Simulation summary

DFT-r2SCAN predicts that O-deficient site (V_O) with added F close to the a-SiO2/a-InGaZnO4 interface (1.3 Å into the a-InGaZnO4 from interface 1) (remark: one site in one model; not checked against measurements) has a binding energy (positive if bound) relative to a free F atom (charge +1 before and after) of 6.10 eV.
DFT-r2SCAN predicts that an As dangling bond (backed by one Al, one Ga and one In) with added F near the interface of Al2O3 on As-terminated In0.5Ga0.5As(001) (in In0.5Ga0.5As, 0.8 Å from the lower As-terminated In0.5Ga0.5As(001)/Al2O3 interface (no. 2)) (remark: one site in one model; the carrier is trapped on other atoms nearby; the site was built around H, so may be tight; a lower structure may be missing; a nearby site is lower; a lower state of another sort isn't counted; not checked against measurements) has a binding energy (positive if bound) relative to a free F atom (charge 0 before and after) of 3.75 eV.
DFT-r2SCAN predicts that Al replacing Ga, plus added F, near the interface of an amorphous Al2O3 layer on amorphous InGaZnO4 (2.2 Å into the a-InGaZnO4 from interface 1) (remark: one site in one model; not checked against measurements) has a binding energy (positive if bound) relative to a free F atom (charge 0 before and after) of 2.39 eV.
DFT-r2SCAN gives an O vacancy with added F near the interface of amorphous HfO2 on amorphous In2O3 (2.0 Å into the amorphous HfO2 from interface 1) (remark: one site in one model; a lower structure may be missing; not checked against measurements) a binding energy (positive if bound) relative to a free F atom (Fermi level at the VBM of amorphous In2O3) of 3.83 eV, a binding energy (positive if bound) relative to a free F atom (Fermi level at mid-gap of amorphous In2O3) of 4.39 eV and a binding energy (positive if bound) relative to a free F atom (Fermi level at the CBM of amorphous In2O3) of 4.95 eV.